Calculated properties

formula  system  theory  remark  result
polar Pca2_1 Hf0.5Zr0.5O2(001) slab between the Ti faces of two TiN(111) electrodes shorted together  8 cation planes thick, ordered alloy, rock-salt TiN strained to fit the film, abrupt single-domain model, polarization counted from cubic fluorite, polarized from bottom to top, with one added H atom between cation planes 2 and 3 from the bottom, one per 79 Å², neutral cell, planes counted from the interface that the polarization points away from  r2SCAN+rVV10  not checked against measurements; the defect may be spread over several sites; the film became distorted at an interface  defect-induced band shift relative to the Fermi level in cation plane 1 -0.08 eV; defect-induced band shift relative to the Fermi level in cation plane 2 -0.42 eV; defect-induced band shift relative to the Fermi level in cation plane 3 -0.33 eV; defect-induced band shift relative to the Fermi level in cation plane 4 -0.25 eV; defect-induced band shift relative to the Fermi level in cation plane 5 -0.19 eV; defect-induced band shift relative to the Fermi level in cation plane 6 -0.11 eV
cubic diamond (carbon)  Y at a substitutional site (Y_C), charge +2, spin 3/2, about C3v symmetry, nucleus: C with 4 C at 1.52 to 1.55 Å, 2.17 Å from the atom with the most spin, mean of 6 alike  r2SCAN on HSE06 geometries  the ground state is unsure; in a test radical the isotropic part was over 25% off the all-electron value  isotropic ¹³C hyperfine coupling a 12.4 MHz; axial ¹³C hyperfine coupling b (A∥ = a + 2b) 1.97 MHz